First-principles data

Q: What does DD-PBE0 on HSE06 geometries give for the La_Hf defect in m-HfO2 (charge +2, spin 3/2, about C1 symmetry, nucleus: Hf with 7 O at 2.05 to 2.18 Å, 7.05 Å from the atom with the most spin) (remark: a lower, rearranged state exists; the isotropic part lacks core polarization)?
A: The isotropic ¹⁷⁷Hf hyperfine coupling a is -8.27 MHz and the axial ¹⁷⁷Hf hyperfine coupling b (A∥ = a + 2b) is 0.24 MHz.